the RPA on formation and cohesion (on r2SCAN's orbitals) gives TaVNi in Amm2 a RPA-calculated E_form of -0.184 eV atom⁻¹.
r²SCAN gives Fe3Pd4Cu in P4/mmm a bulk elastic modulus of 179 GPa.
r²SCAN gives simmonsite Na2LiAlF6 a G of 37 GPa and a tensile modulus of 93 GPa.
r2SCAN+rVV10 gives V3Ni in Pm-3n a bulk elastic modulus of 209 GPa.